DFT results

Crystal  Space group  Functional  Result
Cs2Li3I5  C2/m  r²SCAN+rVV10  energy separation between the two highest valence bands 0.14 eV
Mn₂NiGaN  P4/mmm, no. 123  DFT (r2SCAN)  volume 12 Å³/atom
Tl₃PuBr₂Cl₆  C2/m, no. 12  r²SCAN+rVV10  plutonium site moment 4.20 Bohr magnetons; bromine site moment 0.04 Bohr magnetons
Pu₂HBr₃  C2/m, no. 12  r²SCAN+U  resistivity–mean free path product along the worst axis 714 ×10⁻¹⁶ Ω m²; spin polarization P of the electric current 100 %
NaCaP₃O₉  P1̄, no. 2  DFT (r2SCAN)  mean atoms-in-molecules (AIM) charge on Na 0.90 e; mean atoms-in-molecules (AIM) charge on Ca 1.69 e; mean atoms-in-molecules (AIM) charge on P 3.88 e; mean atoms-in-molecules (AIM) charge on O -1.58 e
Ni8Pt2Sn  C2/m  DFT (r2SCAN)  average Bader volume of Ni 10.9 Å³; average Bader volume of Pt 16.4 Å³; average Bader volume of Sn 14.8 Å³
C₈H₁₂N₂S₂Zn₂  Cmc2₁, no. 36  r²SCAN+rVV10  calculated logarithmic volume derivative of the minimum direct bandgap -0.18 eV; modulus of hydrostatic compression 26.1 GPa
Ni3RhGe2  Pmc21  DFT (r2SCAN)  closest Ni–Ge contact distance 2.27 Å; closest Rh–Ge contact distance 2.47 Å